{"compound": "CoSi2", "space_group": "Fm-3m", "system": "fluorite-type structure, in uniaxial strain normal to (100), lateral lattice held", "method": "r²SCAN", "remark": "run without spin, though a magnetic state lies lower at the highest stress; past the first instability in r2SCAN", "true tensile stress (at 27% tensile strain) [GPa]": 32.0, "true tensile stress (at 30% tensile strain) [GPa]": 33.4, "true tensile stress (at 33% tensile strain) [GPa]": 34.6, "true tensile stress (at 36% tensile strain) [GPa]": 35.5, "true tensile stress (at 39% tensile strain) [GPa]": 36.4, "true tensile stress (at 42% tensile strain) [GPa]": 36.9}